Crystal; Symmetry; System; Theory; Remark; Calculated band gap by G0W0 [eV]; lab value
Mg5HgO6; C2/m; atoms: as cut; G₀W₀@r2SCAN; -; 3.93; -
Ag₂CaSe₂; P3̄m1; atoms: as cut; G₀W₀@r2SCAN; -; 1.67; -
InAl2As3; Cc; -; G₀W₀@r2SCAN; -; 2.26; -
Hg₂PbI₆; C2/c; -; G₀W₀@r2SCAN; -; 2.98; -
AgZn3InS5; P1; -; G₀W₀@r2SCAN; -; 2.63; -
YAlN2; Pmc21; -; G₀W₀@r2SCAN; -; 2.88; -
K2SnTe3; P-1; -; G₀W₀@r2SCAN; -; 1.40; -
BeB₂C₂; Pmmn; -; G₀W₀@r2SCAN; -; 1.34; -
SnCaF₆; Fm3̄m; -; G₀W₀@r2SCAN; -; 11.03; -
Al2Ge2O7; C2/c; -; G₀W₀@r2SCAN; -; 7.08; -
ferroelectric lithium metaniobate; R3c; atoms: as cut; G₀W₀@r2SCAN; -; 5.38; band gap 4.0 eV (approximate)
ordered Cd₀.₂₅Zn₀.₇₅Te; P4̄3m; -; G₀W₀@r2SCAN; -; 2.28; -
magnesium metastannate; Cmcm; -; G₀W₀@r2SCAN; -; 4.55; MgSnO3 (phase not stated): optical gap 3.38 eV (film, direct allowed, spray-deposited from 1:1 Mg:Sn solution, annealed at 500 C, Tauc plot)
V₂TbK₂RbO₈; P3̄m1; -; G₀W₀@r2SCAN; 4f levels left out; 6.02; -
InLuO₃; Ibca; -; G₀W₀@r2SCAN; -; 4.08; -
LiScGeO4; Pnma; -; G₀W₀@r2SCAN; -; 6.94; -